## tetragonal Rb2HgGeSe4 (space group I-4, no. 82)
DFT (PBEsol) results
remark: doubtful: the cell is unstable against strain in DFT
elastic constant C11: 40.78 GPa
elastic constant C12: 27.69 GPa
elastic constant C13: 15.24 GPa
elastic constant C33: 21.59 GPa
elastic constant C44: 7.87 GPa

## Nb8Ag (space group I4/mmm), +1% biaxial strain in the (001) plane, other dimensions held
hybrid DFT (HSE06) results
theoretical band gap: 0.00 eV

## tetragonal Pb3SnSeTe3 (space group P4/mmm, no. 123), +2% biaxial strain in the (001) plane
GFN1-xTB (tight binding) results
volume: 29.1 Å³/atom

## In5N3As2 (space group R-3m)
hybrid DFT (HSE06) results
formation energy: 0.35 eV/atom

## tetragonal AuInAt4 (space group I-4, no. 82)
DFT (PBEsol) results
elastic constant C13: 8.70 GPa
elastic constant C33: 16.70 GPa
elastic constant C44: 8.16 GPa
Poisson's ratio (Hill average): 0.268
longitudinal speed of sound in a polycrystal: 1.509 km/s
transverse speed of sound in a polycrystal: 0.850 km/s

## rhombohedral VGaO2 (space group R-3m, no. 166)
DFT (r2SCAN) results
mean distance to the nearest neighbour: 2.003 Å

## orthorhombic Ti2TaW3 (space group Cmmm, no. 65)
EAM (force field) results
bulk modulus: 225 GPa

## MoTaNbAl9 (space group Fmm2)
DFT (PBEsol) results
lowest optical phonon at the zone centre (negative if imaginary): 87.71 cm⁻¹
electron-phonon coupling constant λ: 0.517
electrons' mean free path at 300 K: 3.846 nm

## orthorhombic Ca3SnF2 (space group Cmcm, no. 63)
DFT (LDA) results
formation energy: -2.43 eV/atom

## monoclinic CdZn2SSe2 (space group Cm, no. 8), +3% uniaxial strain along [100], other dimensions held
DFT (r2SCAN) results
static dielectric constant: 10.1

## orthorhombic Pb2HfSnO6 (space group Imm2, no. 44), on the lattice of Pb2HfTiO6
RS-DDH+SOC results
theoretical band gap: 2.77 eV

## rhombohedral HgGaSSe (space group R3m, no. 160)
rVV10 results
density of states within about 0.2 eV of the Fermi level: 0.625 states/eV per atom

## rhombohedral SrI2 (strontium diiodide) (space group R-3m, no. 166)
MGGAC results
theoretical band gap: 4.64 eV

## Hf2V2C3 (space group I4/mmm)
SevenNet-0 (machine-learned potential) results
shear modulus (Hill average): 103.6 GPa
Young's modulus (Hill average): 264.8 GPa
elastic constant C11: 423.1 GPa
elastic constant C12: 60.83 GPa
elastic constant C13: 102.0 GPa
elastic constant C33: 414.5 GPa

## hexagonal HfSiC2 (space group P63mc, no. 186), at 10 GPa
DFT (r2SCAN) results
volume: 12.4 Å³/atom

## rhombohedral Sr2PtPd3 (space group R-3m, no. 166), -1.6% biaxial strain in the (10-10) plane
DFT (r2SCAN) results
volume: 19.8 Å³/atom

## cubic Ba6HfO8 (space group Fm-3m, no. 225)
hybrid DFT (HSE06) results
theoretical smallest direct gap: 3.808 eV

## monoclinic Sn2Pt2S4TeSe3 (space group Cm, no. 8)
SCAN+rVV10 results
remark: doubtful: it includes the strain energy of another functional's geometry
formation energy: -0.49 eV/atom

## tetragonal Mg4As2O (space group I4/mmm, no. 139)
hybrid DFT (HSE06) results
lowest optical phonon at the zone centre (negative if imaginary): 123.2 cm⁻¹

## monoclinic InGaB2P3Sb (space group Cm, no. 8)
MACE-MPA-0 (machine-learned potential) results
remark: doubtful: it relaxed to a cell whose proportions differ from the given one's by over 8%
bulk modulus: 73 GPa

## Na3ClBr2 (space group P-3m1)
MACE-MPA-0 (machine-learned potential) results
formation energy: -1.77 eV/atom

## monoclinic YIn2BiSeS3 (space group Pm, no. 6)
r2SCAN+rVV10 results
volume: 26.6 Å³/atom

## WTa2V3C3 (space group P3m1)
DFT (r2SCAN) results
resistivity at 300 K: 25.2 μΩ cm

## triclinic Ba4Ra2As3I3 (space group P-1, no. 2)
PET-MAD-S 1.6 (machine-learned potential) results
transverse speed of sound in a polycrystal: 1.450 km/s
elastic Debye temperature: 137.1 K